According to PET-MAD scaled to r²SCAN+rVV10, in a cluster expansion on structures that the potential relaxed and DFT didn't, LiLaBiSb (P4/nmm) (pair: Bi Sb) has a DFT-scaled disordering temperature from a machine-learning potential's cluster expansion of 867 K, a proportion of anti-site defects at 1000 K (MLIP-based CE, DFT-scaled) of 23 % and a chemical ordering energy from a cluster expansion fitted to a machine-learning potential and rescaled to DFT of 26 meV/atom.
At the r2SCAN meta-GGA level, YSn3As4 (P4/mmm) shows a volume of 24.3 Å^3/atom.